| Formula | Symmetry | Case | Functional | Remark | Result |
|---|---|---|---|---|---|
| CaMgAu₂ | P4/mmm, tetragonal | (110) face, film thickness 7.2 Å | HISS+SOC | doubtful | D(E) averaged from about 0.2 eV below to about 0.2 eV above EF 0.467 states/eV per atom |
| MgHf₂In₃ | Cmmm, orthorhombic | (100) face, film thickness 6.2 Å | HSE06 hybrid DFT | - | D(E) averaged from about 0.2 eV below to about 0.2 eV above EF 0.424 states/eV per atom |
| Co3PdNi2 | P-6m2 | (11-20) surface, 3.8 Å film | r2SCAN meta-GGA | - | D(E) averaged from about 0.2 eV below to about 0.2 eV above EF 0.786 states/eV per atom; spin polarization near the Fermi level -65.75 %; maximum local spin moment 2.214 μ_B |
| TiTaIr2 | P4/mmm | - | r2SCAN-L | - | D(E) averaged from about 0.2 eV below to about 0.2 eV above EF 0.525 states/eV per atom; average band velocity magnitude at EF 4.206 10⁵ m/s |
| simple cubic Po | - | (311) face, film thickness 8.0 Å | r2SCAN meta-GGA | - | D(E) averaged from about 0.2 eV below to about 0.2 eV above EF 0.326 states/eV per atom |
| Sc₃Pd₂Ni | P-3m1, trigonal | (10-10) face, film thickness 7.9 Å | GGA-PBEsol | - | D(E) averaged from about 0.2 eV below to about 0.2 eV above EF 0.870 states/eV per atom |
| Mg₆Si₂N | Fm-3m, cubic | (111) face, film thickness 19.5 Å | HSE06 hybrid DFT | - | D(E) averaged from about 0.2 eV below to about 0.2 eV above EF 0.261 states/eV per atom |
| CsCo₃O₆ | C2/m, monoclinic | - | r2SCAN meta-GGA | - | D(E) averaged from about 0.2 eV below to about 0.2 eV above EF 0.493 states/eV per atom; spin polarization near the Fermi level -99.68 %; maximum local spin moment 0.548 μ_B |
| Sc₄RhPd₃ | P4/mmm, tetragonal | (110) face, film thickness 9.1 Å | HSE06 hybrid DFT | - | D(E) averaged from about 0.2 eV below to about 0.2 eV above EF 0.464 states/eV per atom |
| ordered ScTe₀.₅Se₀.₅ | R-3m, rhombohedral | (11-20) face, film thickness 13.8 Å | GAM | - | D(E) averaged from about 0.2 eV below to about 0.2 eV above EF 0.679 states/eV per atom |
| NiAgIn₂ | Imm2, orthorhombic | (010) face, film thickness 4.3 Å | r2SCAN meta-GGA | doubtful: the cells may differ in a second way, such as a distortion that only some of them made, so their differences needn't come from the stated change | D(E) averaged from about 0.2 eV below to about 0.2 eV above EF 0.643 states/eV per atom |
| ordered Hf₀.₇₅Ti₀.₂₅As | P3m1, trigonal | (11-20) face, film thickness 7.4 Å | HSE06 hybrid DFT | - | D(E) averaged from about 0.2 eV below to about 0.2 eV above EF 0.452 states/eV per atom |
| MoReS₃Se | Cm, monoclinic | - | r2SCAN+SOC | - | D(E) averaged from about 0.2 eV below to about 0.2 eV above EF 0.470 states/eV per atom |
| ScTiNi | Pnma, orthorhombic | (001) face, film thickness 11.0 Å | r2SCAN+rVV10 | - | D(E) averaged from about 0.2 eV below to about 0.2 eV above EF 0.938 states/eV per atom |
| TiAgZnIn | P4mm, tetragonal | (110) face, film thickness 6.3 Å | HSEsol | - | D(E) averaged from about 0.2 eV below to about 0.2 eV above EF 0.609 states/eV per atom |
| Sc₂O | I4₁/amd, tetragonal | (001) face, film thickness 12.0 Å | vdW-DF-cx | - | D(E) averaged from about 0.2 eV below to about 0.2 eV above EF 0.792 states/eV per atom |
| Ti₃Mo₂ | - | film with its surfaces parallel to the (0001) planes, approximately 9 Å thick, {111} in cubic notation | HSE12s | - | D(E) averaged from about 0.2 eV below to about 0.2 eV above EF 0.988 states/eV per atom |
| SrLa4Pt4 | I4/m | (100) surface, 19.1 Å film | GGA-PBEsol | - | D(E) averaged from about 0.2 eV below to about 0.2 eV above EF 0.616 states/eV per atom |
| Sr2Ca2Mg | I4/mmm | (110) surface, 14.7 Å film | GGA-PBEsol | - | D(E) averaged from about 0.2 eV below to about 0.2 eV above EF 1.181 states/eV per atom |
| 4H-Ag | P63/mmc | (10-11) surface, 11.4 Å film | rVV10 | - | D(E) averaged from about 0.2 eV below to about 0.2 eV above EF 0.305 states/eV per atom |
| IrIn₂O₆ | P4₂/mnm, tetragonal | (001) face, film thickness 14.7 Å | GGA-PBEsol | - | D(E) averaged from about 0.2 eV below to about 0.2 eV above EF 0.603 states/eV per atom; spin polarization near the Fermi level 7.01 %; maximum local spin moment 0.117 μ_B |
| Ru₃Ir₂NiAl₂ | - | film with its surfaces parallel to the (110) planes, slab thickness of about 8 Å, indexed in the ordered cell, Al atoms nearest the surface replaced with Ga | GGA-PBEsol | - | D(E) averaged from about 0.2 eV below to about 0.2 eV above EF 1.034 states/eV per atom |
| Y₂IrNiAl | Imm2, orthorhombic | (100) face, film thickness 6.2 Å | vdW-DF2 | - | D(E) averaged from about 0.2 eV below to about 0.2 eV above EF 0.755 states/eV per atom |
| Pd2Au6Al | - | (100) film, about 14 Å thick (on the ordered crystal's own axes), with Ag for the outermost Au | vdW-DF3-opt2 | - | D(E) averaged from about 0.2 eV below to about 0.2 eV above EF 0.329 states/eV per atom |